| Formula | Case | Functional | Remark | Minimum segregation energy over all sites, relative to a substitutional site in bulk Mo (negative if bound) [eV] |
|---|---|---|---|---|
| As segregated at the Σ5 (210)[001] symmetric tilt grain boundary in bcc Mo | one solute atom per 0.89 nm² | GGA-PBEsol | the same calculation in r2SCAN missed its lab check | -1.44 |